Simulation summary

Compound & Symmetry & Functional & Result & experimental value \\
\hline
bismuth(III) oxide & Fd-3m, no. 227 & r²SCAN+rVV10 & mean linear thermal expansion at 300 K in the full quasi-harmonic approximation by r2SCAN 15.5 10⁻⁶/K; share of the positive part of the expansion at 300 K that modes with a negative Grüneisen parameter cancel, by r2SCAN 4 % & Bi2O3 (α, P21/c): linear thermal expansion coefficient 14 10⁻⁶/K (298 to 1003 K, mean) \\
C15 CuBe$_{2}$(100) slab & - & DFT (r2SCAN) & work function 4.8 eV & - \\
HgZnGeS$_{4}$ & I-4, no. 82 & at 0 K, r²SCAN+rVV10 & largest clamped Pockels coefficient r 6.50 pm/V; clamped n³r in the best direction 96.0 pm/V; largest clamped n³r over the permittivity along the field 8.62 pm/V & - \\
Re$_{4}$Os$_{4}$Ge$_{13}$ & C2/c, no. 15 & hybrid DFT (HSE06) & calculated least direct gap 1.03 eV & - \\
copper antimony disulfide & C2/c, no. 15 & a fit to the RPA's screening (on r²SCAN's bands) & inverse range of the screening 1.27 Å⁻¹ & - \\
LiY$_{3}$S$_{4}$ & Pm-3m, no. 221 & DFT (r2SCAN) & width of the clear window above the lowest plasmon 1.91 eV; width of the hyperbolic range of photon energy 0.00 eV; chroma C* 61; lightness L* 55; redness a* 30; yellowness b* 53 & - \\
YMnGa & Pnma, no. 62 & DFT (r2SCAN) & largest atomic moment 3.92 μB; magnetisation 0.00 T; size of the spin polarisation at Fermi level 0.00 %; lead of parallel spins over the best other order -71 meV per magnetic atom & - \\
GaAlGeSiAs$_{2}$ & P3m1, no. 156 & Boltzmann equation in r²SCAN & share of the lattice thermal conductivity that is tunnelling between modes at 300 K by the Boltzmann equation in r2SCAN 0.41 %; ratio of the best direction's lattice thermal conductivity to the worst's at 300 K by the Boltzmann equation in r2SCAN 1.57; lattice thermal conductivity in its worst direction at 300 K by the Boltzmann equation in r2SCAN 31.82 W/(m K); mean width of the phonons, as a share of their frequency, at 300 K by the Boltzmann equation in r2SCAN 0.30 %; mean lattice thermal conductivity in r2SCAN at 300 K 43.8 W/(m K) & - \\
LiGaAl$_{3}$P$_{3}$S$_{2}$ & Cmc2$_{1}$, no. 36 & HSE06, on the structure from r²SCANh & electronic permittivity in HSE06 5.93 & - \\
TiVH$_{3}$ & R3m, no. 160 & DFT (r2SCAN) & shear modulus 55 GPa; Young's modulus 145 GPa & - \\
Si$_{8}$BC$_{8}$P & P3m1, no. 156 & Boltzmann equation in r²SCAN+rVV10 & share of the lattice thermal conductivity that is tunnelling between modes at 300 K by the Boltzmann equation in r2SCAN 0.75 %; mean width of the phonons, as a share of their frequency, at 300 K by the Boltzmann equation in r2SCAN 0.14 % & - \\
ZnBe31O32 & I-4m2 & DFT (r2SCAN) & net magnetic moment 0.0 μB per atom & - \\
YHS & P6$_{3}$/mmc, no. 194 & r²SCANh & net magnetic moment 0.0 μB per atom & - \\
Zn$_{3}$SiAs$_{2}$Se$_{2}$ & P-4m2, no. 115 & hybrid DFT (HSE06) & complexity factor of the electrons in HSE06 0.9; electron mass in HSE06, in the lightest direction 0.16 mₑ; electron mass in HSE06, in the heaviest direction 0.20 mₑ; least vertical distance from the electrons' band to the next, near its edge, in HSE06 0.07 eV; assured complexity factor of the electrons in HSE06 0.9; assured density-of-states mass of the electrons in HSE06 0.15 mₑ & - \\
BeCo$_{2}$O$_{4}$ & Fd-3m, no. 227 & r²SCAN+U+rVV10 & volume 8 Å³ per atom & - \\
barium manganese arsenide & I4/mmm, no. 139 & DFT (r2SCAN) & free path beyond which half of the heat is carried at 300 K by the Boltzmann equation in r2SCAN 17.7 nm; share of the heat-carrying phonons' scattering that is by four-phonon collisions at 300 K by the Boltzmann equation in r2SCAN 14.0 % & - \\